Computed values

When cubic Mn₈V₃CrIr₄ [Pm3̄m] is calculated with PET-OMat-S (machine-learned potential), the longitudinal sound speed in the polycrystalline material is 4.776 km s⁻¹, the aggregate shear-wave velocity V_S is 2.378 km s⁻¹ and the Debye temperature from elastic constants is 334.4 K.
We ran PET-OMat-S (machine-learned potential) on rhombohedral Co₂AgSn₄ [R3̄m] and found that its elastic stiffness c44 is 34.06 GPa, its ν_H is 0.322, its longitudinal sound speed in the polycrystalline material is 3.881 km s⁻¹, its aggregate shear-wave velocity V_S is 1.990 km s⁻¹ and its Debye temperature from elastic constants is 243.7 K.
When La3Sb2Te [P-3m1] is calculated with OFR2, the average volume per atom is 33.6 Å³/atom.
When tetragonal KHg₄Bi₃ [P4/mmm] is calculated with HSE06 hybrid DFT, the DOS near E_F (about ±0.2 eV) is 0.298 states/eV per atom.
When USb2 (P4/nmm) is measured, the formation enthalpy is -173.6 kJ/mol (298.15 K, direct reaction calorimetry). We ran HSE06 hybrid DFT on cubic USb₂ [Pa3̄] (remark: doubtful: it includes the strain energy of another functional's geometry) and found that its formation energy is -0.22 eV atom⁻¹.
We ran r2SCAN meta-GGA on V5RuGe2 [P-4m2] (-1.6% uniaxial strain along [100]) and found that its unit-cell parameter c is 4.773 Å, its ρ_calc is 7.961 g/cc, its average nearest-neighbor distance ⟨d_NN⟩ is 2.407 Å, its min. Ge–1NN distance is 2.590 Å, its first-shell Ge bond distance (max.) is 2.700 Å and its avg. transverse strain ε_T is 0.389 %.
When hexagonal Mn₃ZnGe₂ [P6/mmm] is calculated with r2SCAN meta-GGA, the net magnetization is 1.40 μB per atom.
When cubic PtIn₄ [Im3̄m] is calculated with optB88-vdW, the lowest zone-centre optic mode frequency (negative when imaginary) is -25.27 cm⁻¹.
We ran AM05+SOC on cubic MoCl₃ [Pm3̄m] (remark: doubtful: a missing or small moment may come from starting with too little spin, or none) and found that its DOS near E_F (about ±0.2 eV) is 1.217 states/eV per atom and its average electron speed at the Fermi level is 3.716 10⁵ m/s.
When CO2 [P42/mnm] (at 0.5 GPa) is calculated with HSE12s, the theoretical minimum direct energy gap is 9.290 eV.
We ran mBEEF on BeCu2PbSe4 [Aem2] (remark: doubtful: it includes the strain energy of another functional's geometry) and found that its ΔE vs. I4̄2m order is 9.224 meV per atom.
We ran DFT (PBEsol) on rhombohedral RaPbCl₆ [R3̄] and found that its lowest zone-centre optic mode frequency (negative when imaginary) is 33.33 cm⁻¹.